With PBEsol on r²SCAN+rVV10 geometries, we obtain for a free-standing (110) film of 8 cation layers cut from monoclinic (P21/c) HfO2 (with 3 × (O added as a peroxide) on each face per 38 Å² cell) (remark: not checked against measurements) a surface energy γ (mean of both faces, relative to the crystal and free O2 at 0 K) of 2.1 J/m^2, an excess energy over the bulk monoclinic (P21/c) polymorph and free O2 molecules at 0 K of 606.7 meV per cation, an E_ads per O bound as peroxide (vs. bare film + O2, negative if favorable) of 0.412 eV and an abs. face-to-face vacuum-level offset of 0.01 eV. Calculations on a freestanding Hf0.5Zr0.5O2 membrane with (101) faces and 5 cation layers, derived from the tetragonal P42/nmc polymorph (indices defined for lattice constants 3.6, 3.6, 5.2 Å, hafnium and zirconium occupying alternate planes, double-sided adsorption with 3 HCl per side in a 45 Å² cell) with LDA on r²SCAN+rVV10 geometries (remark: not checked against measurements; it may have no barrier to the lower form; only metastable) yield a surface energy γ (mean of both faces, relative to the crystal and free HCl at 0 K) of -0.3 J/m^2, an excess energy over the bulk monoclinic (P21/c) polymorph and free HCl molecules at 0 K of 7.7 meV per cation and a ΔE per adsorbed HCl with respect to the clean film (negative when adsorption is favored) of -1.611 eV. With LDA on r²SCAN+rVV10 geometries, we obtain for a free-standing (110) film of 8 cation layers cut from polar orthorhombic (Pca21) ZrO2 (polar axis c, with 1 × (O replaced by NH) on each face per 37 Å² cell) (remark: not checked against measurements) a surface energy γ (mean of both faces, relative to the crystal and free NH3 and H2O at 0 K) of 2.2 J/m^2, an energy with respect to the bulk monoclinic (P21/c) phase and isolated NH3 and H2O molecules at 0 K of 673.0 meV per cation, an energy of the parent bulk crystal relative to the bulk monoclinic (P21/c) phase of 40.1 meV per cation and an energy per O-to-NH exchange on the clean film by reaction with NH3 and loss of H2O (products minus reactants) of 1.068 eV.